DFT results

Crystal; Space group; System; Theory; Remark; Result
CuPt-type GaInAs2; -; point defect v(As)^{0} (next to 1 Ga and 3 In), 28-atom host supercell, chemical potentials taken from the elemental phases; GGA-PBEsol; -; E_form 2.06 eV
ilmenite-type ZnGeO3; R-3; Si substituting for Ge, 1 in 8; PW91; doubtful: it includes the strain energy of another functional's geometry; ΔE_sub -3.06 eV
diamond-cubic Ge; Fd-3m; (001) surface, 4.3 Å film, hydrogen-capped; HSEsol; -; calculated smallest direct gap 2.905 eV
Mg3Bi; Pm-3m; (111) surface, 15.8 Å film; PBEsol+D3(BJ); doubtful; density of states within about 0.2 eV of the Fermi energy 0.462 states/eV per atom